Simulation summary

* VCrB4 (Pmma): DFT-r2SCAN heat of formation -0.56 eV atom⁻¹
* CoNi3SiGe (P3m1, No. 156): DFT-r2SCAN (remark: doubtful: it includes the strain energy of another functional's geometry) heat of formation -0.29 eV atom⁻¹
* BaRuO3 (barium ruthenate) (P2_1/m, No. 11): DFT-HSE06 heat of formation -1.67 eV atom⁻¹
* MgLi2SiTe4 (I-42m, No. 121): DFT-HSE06 (remark: doubtful: it includes the strain energy of another functional's geometry) heat of formation -0.73 eV atom⁻¹
* SrPd2GaAl (I-4m2, No. 119): DFT-r2SCAN heat of formation -0.72 eV atom⁻¹
* VPbGe (P3112): DFT-r2SCAN (remark: doubtful: it includes the strain energy of another functional's geometry) heat of formation 0.30 eV atom⁻¹
* AgAlS2 (silver aluminum sulfide) (Pna2_1, No. 33): TM (remark: doubtful: it includes the strain energy of another functional's geometry) heat of formation -0.73 eV atom⁻¹
* Sr2Ca2Bi2Se (I4/mmm): DFT-PBEsol heat of formation -1.18 eV atom⁻¹
* Bi6S2Te7 (C2/m, No. 12): SG4 (remark: doubtful: it includes the strain energy of another functional's geometry) heat of formation -0.21 eV atom⁻¹
* Zr3HfCN3 (P4/mmm, No. 123): MACE-MPA-0 (machine-learned potential) heat of formation -1.61 eV atom⁻¹
* RuCo4Ni3 (C2/m, No. 12): DFT-r2SCAN heat of formation 0.07 eV atom⁻¹
* InGa3N4 (R3m, No. 160): DFT (LDA) (remark: doubtful: it includes the strain energy of another functional's geometry) heat of formation -0.73 eV atom⁻¹
* Cu2HgZrS2Te2 (C2, No. 5): DFT-r2SCAN heat of formation -0.55 eV atom⁻¹
* Ag2NiAl4 (R-3m, No. 166): DFT-HSE06 heat of formation -0.15 eV atom⁻¹
* HgZn3Se2Te2 (Pmm2, No. 25): PET-OMat-S+D3(BJ) (machine-learned potential) heat of formation -0.40 eV atom⁻¹
* Mn2Co4GeSb (P4/mmm, No. 123): DFT-r2SCAN heat of formation -0.25 eV atom⁻¹
* Bi2Sb2Se3Te3 (P2/m, No. 10): HSE06+D3(BJ) (remark: doubtful: it includes the strain energy of another functional's geometry) heat of formation -0.23 eV atom⁻¹
* In4AlPAs4 (Imm2): TPSS (remark: doubtful: it includes the strain energy of another functional's geometry) heat of formation -0.26 eV atom⁻¹
* Pd7In (I4/mmm, No. 139): MS-B86bl (remark: doubtful: it includes the strain energy of another functional's geometry) heat of formation -0.23 eV atom⁻¹
* TiV3In2Ge2 (P3m1, No. 156): DFT-PBEsol heat of formation 0.07 eV atom⁻¹
* CdZr3Se (Cmcm, No. 63): r²SCAN+D3(BJ)-ATM heat of formation -0.58 eV atom⁻¹
* ZnIr2Ge (Fm-3m, No. 225): DFT-HSE06 (remark: doubtful: it includes the strain energy of another functional's geometry) heat of formation -0.34 eV atom⁻¹
* Ni8Ga (I4/mmm, No. 139): AM05 (remark: doubtful: it includes the strain energy of another functional's geometry) heat of formation -0.14 eV atom⁻¹
* RuCl2F6 (R-3, No. 148): rev-vdW-DF2 heat of formation -1.35 eV atom⁻¹